The Lu_Hf-Ti_Hf associate in monoclinic hafnium(IV) oxide (charge -1, atom: Lu with 7 O at 2.14 to 2.33 Å, part of the defect) was studied in PBEsol ΔSCF on r2SCAN geometries (remark: such values missed their lab check, which had only other elements), where its Lu 4d core-level binding energy shift relative to substitutional Lu on the Hf site in charge state -1 equals 0.15 eV.